Simulation summary

r²SCAN + SOC run on FeVO4 (I-4) finished: Fe orbital moment for magnetization along the c axis = 0.013 Bohr magnetons, orbital magnetic moment of iron with spins along the a axis = 0.014 Bohr magnetons
r2SCAN meta-GGA run on Fe2NiIr (I4/mmm) finished: V_zz(Ni) = -0.10 ×10²¹ V/m², absolute value of eQV_zz/h at the nickel nucleus = 0.391 MHz, highest-frequency Ni NQR line = 0.196 MHz
r2SCAN meta-GGA run on Ba4Pd2In3 (C2/m) finished: E_f = -0.56 eV atom⁻¹
r2SCAN meta-GGA run on CuAl3Se5 (P1) finished: rms displacement u_rms of Cu along [100] at T = 298 K = 0.134 angstrom, root-mean-square displacement of copper atoms along b at 298 K = 0.128 angstrom, rms vibrational amplitude of copper in the c direction at 298 K = 0.141 angstrom, rms displacement u_rms of Al along [100] at T = 298 K = 0.099 angstrom, root-mean-square displacement of aluminum atoms along b at 298 K = 0.098 angstrom, rms vibrational amplitude of aluminum in the c direction at 298 K = 0.100 angstrom
r²SCAN+rVV10 with dielectric-dependent hybrid r²SCAN band edges run on ZnSnP2(100)/InP(100), fit 2 (remark: not checked against measurements) finished: VBO (ZnSnP2 − InP) = 0.20 eV
r²SCAN + SOC run on Ni8RhIr2 (C2/m) finished: orbital moment per Rh atom for M ∥ [0.63 0 1] = 0.056 Bohr magnetons, orbital moment per Ir atom for M ∥ [0.63 0 1] = 0.098 Bohr magnetons, μ_orb of Rh (spins ∥ b) = 0.058 Bohr magnetons, μ_orb of Ir (spins ∥ b) = 0.102 Bohr magnetons
r2SCAN meta-GGA run on MnIr2Pt (P4/mmm) finished: absolute value of eQV_zz/h at the iridium nucleus = 102 MHz, highest-frequency Ir NQR line = 51.4 MHz, V_zz(Pt) = -6.18 ×10²¹ V/m², EFG asymmetry parameter η at the Pt site = 0.30
r2SCAN meta-GGA run on Sc5Mg2Ir2Pd (P4/mbm) finished: absolute value of eQV_zz/h at the iridium nucleus = 389 MHz, highest-frequency Ir NQR line = 207 MHz
r²SCAN + SOC run on HfFe2Al5 (I4/mmm) finished: Hf orbital moment for magnetization along the c axis = 0.009 Bohr magnetons, Fe orbital moment for magnetization along the c axis = 0.070 Bohr magnetons, orbital magnetic moment of hafnium with spins along the a axis = 0.009 Bohr magnetons, orbital magnetic moment of iron with spins along the a axis = 0.076 Bohr magnetons
r²SCAN shifted to the HSE06 gap run on BaRuV2O8 (C2/m) finished: static refractive index n(0) = 2.35, electronic contribution to the dielectric constant = 5.58, refractive index n (λ = 589 nm) = 2.15, zero-frequency electronic birefringence Δn(0) = 0.540, birefringence at a wavelength of 589 nm = 0.499, energy at which direct absorption first reaches 1 per micrometre = 1.69 eV
HSE06 hybrid DFT run on Cs6I2Br3 (C2/m) finished: calculated smallest valence-to-conduction band separation at the same k-point = 0.71 eV, calculated E_g^SOC = 0.49 eV
r²SCAN with HSE06 band edges run on double perovskite Sr2ScTaO6 (P2_1/c), Ta-site W, in the growth that favours it most (remark: further charges may be stable) finished: formation energy E_f of the defect with charge +1 for a Fermi level at the top of the valence band = -3.95 eV, formation energy E_f of the defect with charge 0 for a Fermi level at the top of the valence band = 0.10 eV, formation energy E_f of the defect with charge -1 for a Fermi level at the top of the valence band = 4.52 eV, formation energy E_f of the defect with charge -2 for a Fermi level at the top of the valence band = 9.31 eV, formation energy E_f of the defect with charge -3 for a Fermi level at the top of the valence band = 15.25 eV
r²SCAN+rVV10 run on R-3m Ca2PI(0001) on P63mc InN(0001)A finished: interfacial dipole energy = 0.32 eV
HSE06 + SOC run on KH3F4 (R-3c), holes (remark: The holes are so heavy that they may hop rather than move in bands, which the calculation assumes) finished: max. power factor/τ (T = 300 K) = 7.9 ×10¹⁰ W/(m K² s), max. power factor/τ (T = 600 K) = 7.5 ×10¹⁰ W/(m K² s), max. power factor/τ (T = 900 K) = 7.4 ×10¹⁰ W/(m K² s)
HSE06 hybrid DFT run on CsPbTmBr6 (P312) (remark: 4f levels left out) finished: calculated E_g^SOC = 3.95 eV, calculated lowest direct energy gap with spin–orbit effects = 3.96 eV
r²SCAN with HSE06 band edges run on cubic ZrW2O8 (P2_13), Zr-site Nb, in the growth that favours it most finished: defect formation energy with E_F halfway between the VBM and CBM = -0.37 eV
r2SCAN meta-GGA run on PrBi2O4I (P4/mmm) finished: hole Fröhlich parameter α_h = 3.12, stabilisation energy of the hole polaron = 124 meV
r²SCAN with HSE06 band edges run on cubic BaZrO3, Ba self-interstitial, in the growth that favours it most finished: defect formation energy with E_F halfway between the VBM and CBM = 4.10 eV
r2SCAN meta-GGA run on Cu2ZnIn2S5 (Cm) finished: rms displacement u_rms of Cu along [100] at T = 298 K = 0.130 angstrom, root-mean-square displacement of copper atoms along b at 298 K = 0.126 angstrom, rms vibrational amplitude of copper in the c direction at 298 K = 0.136 angstrom, rms displacement u_rms of Zn along [100] at T = 298 K = 0.112 angstrom, root-mean-square displacement of zinc atoms along b at 298 K = 0.111 angstrom, rms vibrational amplitude of zinc in the c direction at 298 K = 0.112 angstrom
r²SCAN+rVV10 run on SrBiAuSe3 (P2_1/m) finished: V_zz(Au) = 31.7 ×10²¹ V/m², EFG asymmetry parameter η at the Au site = 0.34, absolute value of eQV_zz/h at the gold nucleus = 419 MHz, highest-frequency Au NQR line = 214 MHz
r²SCAN + SOC run on NiPd6Au2 (C2/m) finished: orbital moment per Ni atom for M ∥ [−0.31 0 1] = 0.078 Bohr magnetons, orbital moment per Au atom for M ∥ [−0.31 0 1] = 0.009 Bohr magnetons, μ_orb of Ni (spins ∥ b) = 0.079 Bohr magnetons, μ_orb of Au (spins ∥ b) = 0.011 Bohr magnetons
r²SCAN + SOC run on Hf4CoCu (P4/mmm) finished: MCA constant = -1.75 MJ/m³, E_MAE = -1.2 meV per magnetic atom
r2SCAN meta-GGA run on Ag2CdSiSe2S2 (C2) finished: one-dimensional r.m.s. amplitude of vibration of silver atoms at 0 K = 0.059 angstrom, one-dimensional r.m.s. amplitude of vibration of cadmium atoms at 0 K = 0.049 angstrom, one-dimensional r.m.s. amplitude of vibration of silicon atoms at 0 K = 0.049 angstrom, one-dimensional r.m.s. amplitude of vibration of selenium atoms at 0 K = 0.047 angstrom, one-dimensional r.m.s. amplitude of vibration of sulfur atoms at 0 K = 0.055 angstrom
r²SCAN+rVV10 run on P63/mmc CuS(0001) on R-3m Bi2Te3(0001) finished: minimum interfacial distance = 2.80 angstrom
r²SCAN+U run on YNi4Au3O12 (Im-3) finished: elastic constant C44 = 65.0 GPa
r²SCAN + SOC run on ScCoBC (P4/nmm) finished: MCA constant = 0.20 MJ/m³, E_MAE = 0.053 meV per magnetic atom
r²SCAN shifted to the HSE06 gap + SOC run on Zr2AtBr5 (Amm2) finished: direct optical absorption coefficient α at λ = 589 nm = 13 per μm
r2SCAN meta-GGA run on La5GaGe2 (I4/mcm) finished: ΔE_hull = 38 meV per atom, crystal binding energy relative to isolated atoms = 4.50 eV atom⁻¹, density of states at the Fermi level = 0.74 per eV per atom, bare electronic specific heat coefficient γ = 14.00 mJ/(mol K²), density ρ = 6.42 g cm⁻³
r²SCAN with HSE06 band edges run on Ba2GaNbO6 (Fm-3m), F on O's site, in the growth that favours it most (remark: further charges may be stable) finished: defect formation energy with E_F halfway between the VBM and CBM = -0.18 eV
r²SCAN + SOC run on FeNi2Zn (I4/mmm) finished: MCA constant = -1.05 MJ/m³, E_MAE = -0.10 meV per magnetic atom
r2SCAN meta-GGA run on Tl2RuW3O12 (C2/m) finished: average QTAIM charge of Tl = 0.87 e, average QTAIM charge of Ru = 2.04 e, average QTAIM charge of W = 3.17 e, average QTAIM charge of O = -1.11 e
r²SCAN + SOC run on Fe2Co3Ir2 (C2/m) finished: orbital moment per Fe atom for M ∥ [−0.16 0 1] = 0.079 Bohr magnetons, orbital moment per Ir atom for M ∥ [−0.16 0 1] = 0.009 Bohr magnetons, μ_orb of Fe (spins ∥ b) = 0.078 Bohr magnetons, μ_orb of Ir (spins ∥ b) = 0.026 Bohr magnetons